At the r2SCAN on HSE06 geometries level, a F_N-Fe_Ga pair in GaN (charge +2, spin 5/2, about Cs symmetry) shows a total spin population on the F atoms of 0.07 electrons, a total spin population on the Fe atoms of 4.00 electrons, a total spin population on the Ga atoms of 0.12 electrons and a total spin population on the N atoms of 0.81 electrons.